Simulation summary

HfTiCN (space group Cm) | SCAN (remark: doubtful: it includes the strain energy of another functional's geometry) | formation energy per atom: -1.53 eV per atom
Pb2SSe (space group Fd-3m) | MS2 (remark: doubtful: it includes the strain energy of another functional's geometry) | formation energy per atom: -0.52 eV per atom
Sn3Ni3Sb (space group Cm) | revPBE (remark: doubtful: it includes the strain energy of another functional's geometry) | formation energy per atom: -0.19 eV per atom
PbGeO2S2 (space group Cmmm) | MACE-MPA-0 (machine-learned potential) | formation energy per atom: -0.56 eV per atom
Co2PtMn (space group P4mm) | PET-OMat-S (machine-learned potential) | formation energy per atom: -0.06 eV per atom
tetragonal silver indium selenide | PBE | formation energy per atom: -0.43 eV per atom [measured: formation enthalpy = -241.8 kJ/mol, or -0.6265 eV/atom]
VTiCs6O7 (space group Pc) | PBE+U | formation energy per atom: -2.29 eV per atom
Hg3S2Se (space group Cm) | revPBE | formation energy per atom: -0.33 eV per atom
HgMgTe2 (space group R3m) | SevenNet-l3i5 (machine-learned potential) | formation energy per atom: -0.52 eV per atom
Hf4S4SeTe3 (space group R3m) | PET-MAD-S 1.6 (machine-learned potential) | formation energy per atom: -1.46 eV per atom
PbK2F4 (space group I4/mmm) | WC (remark: doubtful: it includes the strain energy of another functional's geometry) | formation energy per atom: -2.46 eV per atom
TaScP2 (space group P63/mmc) | PBEsol | formation energy per atom: -1.16 eV per atom